formula, space group, case, functional, result
Cr₄GeSe₈, No. 216, "neutral Se-site vacancy (3-fold site), 26-atom cell", PBEsol, average DOS within approximately ±0.4 eV of the Fermi level 0.306 states/eV per atom; spin polarisation near the Fermi level 51.31 %; net spin magnetisation per cell 23.52 μ_B; maximum site-projected spin moment 3.002 μ_B
V2GaC, P63/mmc, "Se substituting for C, 1 in 8", HSE06, average DOS within approximately ±0.4 eV of the Fermi level 0.465 states/eV per atom